Simulation summary

a-InZnO (In:Zn = 1:2), O atom (bonded to 1 In and 3 Zn; 2.98 Å from the defect) at interstitial H (charge -1; as H on metal; nearest metals Zn at 1.6 Å, Zn at 1.8 Å, Zn at 2.5 Å, In at 2.9 Å and Zn at 3.3 Å) | HSE06 on r2SCAN geometries (remark: such values missed their lab check; a learned potential made the glass; usually not the lowest form at this charge; the sign means little, as η is near 1) | ¹⁷O quadrupolar coupling constant C_Q -0.76 MHz
an O vacancy near the interface of ZrO2/SiO2 on Si(001), 2.3 Å into the amorphous SiO2 from interface 3, the second interface of SiO2 with ZrO2, at a site bonded to 2 Si | r²SCAN (remark: one site in one model; a metastable level in HSE06; includes a wider rearrangement of the stack; not converged with the cell's size; the same calculation in HSE06 missed its lab check) | ε(+2/+1) − E_VBM, Si 0.44 eV